Simulation summary

Task: estimate the transition-state theory on HSE06-D3(BJ)//r2SCAN+rVV10 result for the reaction O-GeCl3* + H2O → O-GeCl2(OH)* + HCl (co-reactant's ligand exchange; following O-H* + GeCl4 → O-GeCl3* + HCl; the grafted Ge is bonded to one O of the surface) on α-cristobalite SiO2(101) surface with 4.9 single silanol groups/nm² (1.63 nm² supercell) (remark: r2SCAN+rVV10 missed its lab check on barriers).
Answer: common logarithm of the reaction rate in s⁻¹ per open site under 1 Torr of reactant gas at 100 °C -1.6, common logarithm of the reaction rate in s⁻¹ per open site under 1 Torr of reactant gas at 200 °C -1.2, common logarithm of the reaction rate in s⁻¹ per open site under 1 Torr of reactant gas at 300 °C -1.0, common logarithm of the reaction rate in s⁻¹ per open site under 1 Torr of reactant gas at 400 °C -0.8, log10(k/s⁻¹) from the adsorbed state at 100 °C 0.2 and log10(k/s⁻¹) from the adsorbed state at 200 °C 2.4